DFT results

| crystal | space group | method | calculated offset of the absorption onset above the band gap [eV] | direct absorption onset at α = 10 μm⁻¹ [eV] | coefficient of direct absorption for 589 nm light [per μm] | ideal solar cell efficiency η (thickness L = 0.5 μm, direct absorption) [%] |
|---|---|---|---|---|---|---|
| Ga2AlAsSe3 | #8 | r²SCAN+rVV10 shifted to the HSE06 gap | 0.93 | 3.15 | 0.86 | 17.5 |